DFT results

Bis(tert-butylimido)bis(dimethylamido)molybdenum adsorbed on a-Si3N4 with 4.3 NH2/nm² and 4.3 NH/nm² (supercell area of 2.33 nm²) was studied in r2SCAN+rVV10 (remark: one patch of a glass that a learned potential made; the slab has a lower form), where its closest approach of the molecule's Mo to any surface H atom equals 3.03 Å and its Bader charge of the adsorbate equals -0.01 e.
MoO2Br2 adsorbed on H-passivated Si(100)-2×1 with each dimer atom bonded to one H (supercell area of 1.18 nm²) was studied in r2SCAN+rVV10, where its closest approach of the molecule's Mo to any surface H atom equals 2.63 Å.